Simulation summary

Q: What does r²SCAN give for CuMnAl2 (110) in No. 123 (4.0-Å-thick slab) (remark: doubtful: it includes the strain energy of another functional's geometry)?
A: The E_surf is 1.5 J/m².

Q: What does PBEsol give for Ta2CS (11-20) in No. 166 (11.3-Å-thick slab)?
A: The E_surf is 2.3 J/m².

Task: estimate the PBEsol result for trigonal SrGe2 (11-20) (6.2-Å-thick slab).
Answer: E_surf 0.7 J/m²

Q: What does PET-OMat-S (machine-learned potential) give for Al4P3As (010) in No. 8 (9.8-Å-thick slab)?
A: The E_surf is 0.8 J/m².